Co7Zr4Ge6 [Im-3m] (+1% [001] uniaxial strain, lateral dimensions fixed) was studied in DFT-r2SCAN, where its density of states within about 0.4 eV of the Fermi energy equals 0.443 states/eV per atom, its strain-induced change in total energy equals 1.328 meV/atom and its tension-positive uniaxial stress equals 2.954 GPa.
CoNi2B3 [Amm2] (+2% biaxial strain in the (001) plane) was studied in DFT-PBE, where its density of states within about 0.4 eV of the Fermi energy equals 0.418 states/eV per atom, its strain-induced change in total energy equals 8.607 meV/atom and its mean in-plane stress σ∥ (positive = tensile) equals 8.344 GPa.
Within DFT-PBEsol, SRO [Pnma] (-3% [001] uniaxial strain, lateral dimensions fixed) is found to have a density of states within about 0.4 eV of the Fermi energy of 0.811 states/eV per atom, a strain-induced change in total energy of 10.00 meV/atom and a tension-positive uniaxial stress of -8.818 GPa.
Hg6Sn2Se7Te [Pm] was studied in DFT-PBEsol, where its density of states within about 0.4 eV of the Fermi energy equals 0.264 states/eV per atom.
CrTi4N3 [P63/mmc] was studied in DFT-PBEsol, where its density of states within about 0.4 eV of the Fermi energy equals 0.592 states/eV per atom, its spin polarization near the Fermi level equals -2.58 % and its maximum atom-resolved spin moment equals 2.081 μ_B.
Within r²SCAN+D3(BJ), MoW3S4Te4 [Pm] is found to have a density of states within about 0.4 eV of the Fermi energy of 0.245 states/eV per atom.
Within DFT (LDA), CoReP [Pnma] ([010], [100] shear strain component = +3.38%) is found to have a density of states within about 0.4 eV of the Fermi energy of 0.807 states/eV per atom.
Within GFN1-xTB (tight binding), As2YB3N6 [P3m1] (at 8 GPa) (remark: doubtful: it relaxed to a cell whose proportions differ from the given one's by over 8%) is found to have a density of states within about 0.4 eV of the Fermi energy of 0.448 states/eV per atom.